Calculated properties

Ru(acac)2(CO)2 adsorbed on Ru(0001) precovered with 15.7 Zn per nm², 1.59 nm² cell, acac: acetylacetonate; r2SCAN+rVV10//rev-vdW-DF2 (remark: the same calculation in rev-vdW-DF2 missed its lab check on clean surfaces; it binds differently on the clean surface); ΔE_ads relative to the clean surface (positive = weaker adsorption): 3.03 eV
CH₃CH₂I adsorbed on Mo(110) with a precoverage of 1.7 C₆H₆ nm⁻², simulation cell of 1.75 nm² in the surface plane; RPBE//rev-vdW-DF2 (remark: the same calculation in rev-vdW-DF2 missed its lab check on clean surfaces; the clean surface's cell may differ in width); ΔE_ads relative to the clean surface (positive = weaker adsorption): 0.33 eV